With hybrid DFT (HSE06), we obtain for the (100) surface of Hf2Ti4In3 (space group C2/m) (20.7 Å film) a work function of 3.91 eV. Calculations on a neutral H interstitial in Mg3AlB8 (space group P6/mmm) (48-atom cell) with DFT (PBEsol) yield a density of states within about 0.4 eV of the Fermi level of 0.169 states/eV per atom. With DFT (PBEsol), we obtain for the Al_Zn defect in N₆Zn (space group P1) (substituted fraction x = 1/4) (remark: doubtful: it relaxed to a cell whose proportions differ from the given one's by over 8%) a computed widest gap near the Fermi level of 2.090 eV and a computed gap between filled and empty levels of 0.000 eV. With DFT (PBEsol), we obtain for the (11-20) surface of Ru3Pt2Ni (space group P3m1) (4.1 Å film) a work function of 4.95 eV. Calculations on Ag₃Cd₃Mg₂ (space group P6̄m2) with DFT (PBEsol) (remark: doubtful) yield a density of states within about 0.4 eV of the Fermi level of 0.279 states/eV per atom. Calculations on Lu substituting for Ca in CaCuO2 (space group P4/mmm) (1 in 8) with DFT (r2SCAN) yield a density of states within about 0.4 eV of the Fermi level of 0.162 states/eV per atom. Calculations on a neutral Pt vacancy in Pt2Pd4B (space group Fddd) (28-atom cell, from the pure elements) with hybrid DFT (HSE06) (remark: doubtful: it includes the strain energy of another functional's geometry) yield a defect formation energy of 1.41 eV. With r²SCAN+D3(BJ)-ATM, we obtain for the Se_Cl defect (site 1 of 2) in Cl₆KNa₂Y (space group R3) (substituted fraction x = 1/18) a net spin moment of the cell of 1 μB and a largest spin moment on one atom of 0.712 μB.